{"compound": "CoNi", "space_group": "P-6m2, no. 187", "system": "(11-20) surface plane, 3.7 Å thick", "method": "DFT (LDA)", "work function φ [eV]": 4.92}
{"compound": "Al3Ca2Rh", "space_group": "P6_3/mmc, no. 194", "system": "(10-10) surface plane, 9.6 Å thick", "method": "hybrid DFT (HSE06)", "calculated E_gap [eV]": 0.00}